r2SCAN gives the Ge_In defect in rhombohedral In2O3 (1 in 12) an energy of substitution of 1.45 eV.
LDA predicts that Pr2Ni2I (P63/mmc) has a magnetic moment of 0.96 μB/atom.
PBEsol gives NaV3O8 (P21/m) a calculated widest band gap in the vicinity of the Fermi level of 1.604 eV and a calculated energy gap between occupied and unoccupied states of 1.604 eV.
PBEsol predicts that the (1 1 0) face of zinc-blende CdO (7.2 Å film) has an EA of 5.17 eV.
PET-OMAD-S (machine-learned potential) predicts that the Se_S⁰ defect (site 2 of 3) in Cd3ZnS3Se (P3m1) (32-atom cell, from the pure elements) has an E_form of 0.21 eV.
PBE gives C substituting for N (next to 3 Mo and 3 Ta) in TaMo3N4 (P-6m2) (25% C) a DOS near E_F (about ±0.4 eV) of 0.349 states/eV per atom.
LDA predicts that the (10-10) face of MgCdZnTe3 (P63mc) (11.6 Å film) (remark: doubtful: it includes the strain energy of another functional's geometry) has a surface energy per unit area of 0.39 J m-2.
MS2 predicts that the Cl_O defect in SrCu2O2 (Fddd) (1 in 12) has a total magnetization of the cell of 1 Bohr magnetons and a maximum spin magnetic moment on a single atom of 0.208 Bohr magnetons.